DFT results

- substitutional nitrogen impurity (N_O) in amorphous In-Ga-Zn-O of composition In:Ga:Zn = 1:4:1, in place of an O atom that had two Ga neighbors at 1.81 and 1.91 Å and one In neighbor at 2.12 Å: HISS (remark: a learned potential made the glass; not checked against measurements, and a related check on crystals missed; one site in one model) transition level (1+/1−) below Ec 1.51 eV, transition level (1+/1−) above Ev 2.19 eV
- F on O's site in amorphous In-Ga-Zn oxide (In:Ga:Zn = 3:1:2), mean over sites: HSE06 (relaxed in HSE06) (remark: a learned potential made the glass; not checked against measurements; some sites trap no further electrons; some of its traps are shallow in r2SCAN, and may ionise in a larger cell) transition level (1+/1−) below Ec -0.80 eV
- (O2)_i in amorphous In–Ga–Zn–O (In:Ga:Zn = 3:1:1), next to a void, where at charge 0 it settles as molecular O2 in the triplet state, one O lacking metal bonds and the other forming a 2.61 Å bond to In: HISS (remark: a learned potential made the glass; not checked against measurements, and a related check on crystals missed; one site in one model) transition level (0/2−) below Ec 0.55 eV, acceptor level (0/1−) below Ec 0.86 eV, double acceptor level (1−/2−) below Ec 0.24 eV
- substitutional nitrogen impurity (N_O) in amorphous In-Ga-Zn-O of composition In:Ga:Zn = 5:1:6, site: O, original bonds: O–In 2.14 Å, O–In 2.20 Å, O–In 2.21 Å: HISS (remark: a learned potential made the glass; not checked against measurements, and a related check on crystals missed; one site in one model) transition level (1+/1−) below Ec 0.54 eV, transition level (1+/1−) above Ev 2.53 eV